With HSE12, we obtain for tetragonal BaAgGe3 (space group No. 107) a frequency of the lowest Γ-point optical mode (negative values denote imaginary frequencies) of 79.55 1/cm.
With WC, we obtain for hexagonal AgH (space group No. 194) a frequency of the lowest Γ-point optical mode (negative values denote imaginary frequencies) of -1159 1/cm.
With r2SCAN, we obtain for orthorhombic InGa3SbAs3 (space group No. 38) a frequency of the lowest Γ-point optical mode (negative values denote imaginary frequencies) of 48.77 1/cm.
Calculations on hexagonal LaHI2 (space group No. 194) with rVV10 yield a frequency of the lowest Γ-point optical mode (negative values denote imaginary frequencies) of 18.78 1/cm.
With PET-OMAD-S (machine-learned potential), we obtain for tetragonal In3NSb2 (space group No. 119) a frequency of the lowest Γ-point optical mode (negative values denote imaginary frequencies) of 23.59 1/cm.
With r2SCAN, we obtain for orthorhombic HfZr2Rh6Ga3 (space group No. 71) a frequency of the lowest Γ-point optical mode (negative values denote imaginary frequencies) of 100.0 1/cm.
Calculations on tetragonal SrCu2Te2 (space group No. 139) (+1.2% uniaxial strain along [100]) with BLYP yield a frequency of the lowest Γ-point optical mode (negative values denote imaginary frequencies) of -26.57 1/cm.
With PET-OMat-S (machine-learned potential), we obtain for monoclinic CaMn2As2 (space group No. 11) a frequency of the lowest Γ-point optical mode (negative values denote imaginary frequencies) of 78.39 1/cm.
With PBEsol, we obtain for tetragonal MgBePb2As4 (space group No. 82) a frequency of the lowest Γ-point optical mode (negative values denote imaginary frequencies) of 46.50 1/cm.
With PET-OMat-S (machine-learned potential), we obtain for ScZn2Al (space group P4/mmm) a frequency of the lowest Γ-point optical mode (negative values denote imaginary frequencies) of 106.2 1/cm.
Calculations on hexagonal FrYS2 (space group No. 194) with r2SCAN yield a frequency of the lowest Γ-point optical mode (negative values denote imaginary frequencies) of 35.94 1/cm, an ε_∞ (isotropic average) of 4.722, a static refractive index n(0) averaged over directions of 2.173 and an extraordinary minus ordinary refractive index of -0.080.
With r2SCAN, we obtain for L12 TiPd3 (+0.75% biaxial strain in the (111) plane) a frequency of the lowest Γ-point optical mode (negative values denote imaginary frequencies) of 131.3 1/cm.
With r2SCAN, we obtain for CsAu3Te2 (space group P-3m1) (remark: doubtful: it relaxed to a cell whose proportions differ from the given one's by over 8%) a frequency of the lowest Γ-point optical mode (negative values denote imaginary frequencies) of 18.57 1/cm.
Calculations on CaAuZn2Si (space group I4mm) (-2.4% uniaxial strain along [100]) with PBEsol yield a frequency of the lowest Γ-point optical mode (negative values denote imaginary frequencies) of 87.28 1/cm.
Calculations on tetragonal Cs2ZnF4 (space group No. 139) with PET-MAD-S 1.6 (machine-learned potential) yield a frequency of the lowest Γ-point optical mode (negative values denote imaginary frequencies) of 63.48 1/cm, a directionally averaged lattice thermal conductivity κ_L at 300 K of 1.677 W/m·K, a lattice thermal conductivity perpendicular to the c axis at 300 K of 2.076 W/m·K, a c-axis κ_lat at 300 K of 0.879 W/m·K and a directionally averaged lattice thermal conductivity at 300 K without isotope scattering of 1.678 W/m·K.
Calculations on trigonal InGaPSb (space group No. 156) with r2SCAN yield a frequency of the lowest Γ-point optical mode (negative values denote imaginary frequencies) of 47.66 1/cm.
With PET-OMAD-S (machine-learned potential), we obtain for cubic MgRuPdIn (space group No. 216) (-0.8% biaxial strain in the (111) plane) a frequency of the lowest Γ-point optical mode (negative values denote imaginary frequencies) of 153.2 1/cm.
Calculations on TiAl3-type VPd3 (+3% shear strain between [100] and [001]) with MEAM (force field) yield a frequency of the lowest Γ-point optical mode (negative values denote imaginary frequencies) of 149.8 1/cm.
Calculations on monoclinic MgZnSn2As4 (space group No. 7) with HSE06 yield a frequency of the lowest Γ-point optical mode (negative values denote imaginary frequencies) of 48.31 1/cm.
Calculations on tetragonal Cu2MnSiSe4 (space group No. 121) with HSE06 yield a frequency of the lowest Γ-point optical mode (negative values denote imaginary frequencies) of 57.31 1/cm.
Calculations on rhombohedral ZnAlSbS (space group No. 160) with PBEsol yield a frequency of the lowest Γ-point optical mode (negative values denote imaginary frequencies) of 53.91 1/cm, a directionally averaged lattice thermal conductivity κ_L at 300 K of 5.604 W/m·K, a lattice thermal conductivity perpendicular to the c axis at 300 K of 5.100 W/m·K, a c-axis κ_lat at 300 K of 6.610 W/m·K and a directionally averaged lattice thermal conductivity at 300 K without isotope scattering of 5.676 W/m·K.
With HSE06, we obtain for orthorhombic NiGe (space group No. 62) (+1.6% biaxial strain in the (010) plane, other dimensions held) a frequency of the lowest Γ-point optical mode (negative values denote imaginary frequencies) of 105.3 1/cm.
With PBEsol, we obtain for rhombohedral Ir4Cu3 (space group No. 146) (at 20 GPa) a frequency of the lowest Γ-point optical mode (negative values denote imaginary frequencies) of 114.5 1/cm.
Calculations on triclinic TlVOBr3Cl (space group No. 1) with rVV10 yield a frequency of the lowest Γ-point optical mode (negative values denote imaginary frequencies) of 31.15 1/cm.
Calculations on tetragonal CsRbCaH4 (space group No. 107) with r²SCAN+D4 yield a frequency of the lowest Γ-point optical mode (negative values denote imaginary frequencies) of 54.86 1/cm, an ε_∞ (isotropic average) of 2.925, a static refractive index n(0) averaged over directions of 1.710 and an extraordinary minus ordinary refractive index of -0.013.
Calculations on SrNiF6 (space group R-3m) (at 12 GPa) with PBEsol yield a frequency of the lowest Γ-point optical mode (negative values denote imaginary frequencies) of -102.1 1/cm.
With HSE06, we obtain for Ga5P4Sb (space group Cm) a frequency of the lowest Γ-point optical mode (negative values denote imaginary frequencies) of 65.12 1/cm.
Calculations on orthorhombic Mg2Ni4AsP3 (space group No. 38) (+5.4% shear strain between [100] and [001]) with r2SCAN yield a frequency of the lowest Γ-point optical mode (negative values denote imaginary frequencies) of 81.20 1/cm.
With PBEsol, we obtain for trigonal Be2Cd4SeTe5 (space group No. 156) a frequency of the lowest Γ-point optical mode (negative values denote imaginary frequencies) of 17.42 1/cm, a directionally averaged lattice thermal conductivity κ_L at 300 K of 3.257 W/m·K and a directionally averaged lattice thermal conductivity at 300 K without isotope scattering of 3.330 W/m·K.
With HSE06, we obtain for Ag2HfWO6 (space group R-3) a frequency of the lowest Γ-point optical mode (negative values denote imaginary frequencies) of 68.43 1/cm.
With HISS, we obtain for trigonal SnPAsO6 (space group No. 149) a frequency of the lowest Γ-point optical mode (negative values denote imaginary frequencies) of -57.17 1/cm.
Calculations on monoclinic ZnN6 (space group No. 14) (+1.5% uniaxial strain along [010], other dimensions held) with rVV10 yield a frequency of the lowest Γ-point optical mode (negative values denote imaginary frequencies) of 28.57 1/cm.